[PW91] Ba3ZrPb2O9 (P-3m1): mean atomic volume = 16 Å^3/atom
[GFN1-xTB (tight binding)] WCo2Ni2Si7 (R3m), -0.5% biaxial strain in the (0001) plane (remark: doubtful: it relaxed to a cell whose proportions differ from the given one's by over 8%): mean atomic volume = 15 Å^3/atom